r2SCAN meta-GGA predicts that BaPd2Au10 [Fmmm] has a zz component of the Ba electric-field-gradient tensor in its principal axis system of -1.73 ×10²¹ V/m², an asymmetry parameter of the electric field gradient at Ba of 0.01, an absolute value of the nuclear quadrupole coupling constant of barium of 9.85 MHz, a highest zero-field quadrupole resonance frequency of the Ba nuclei of 4.93 MHz, a zz component of the Pd electric-field-gradient tensor in its principal axis system of -5.70 ×10²¹ V/m² and an asymmetry parameter of the electric field gradient at Pd of 0.73.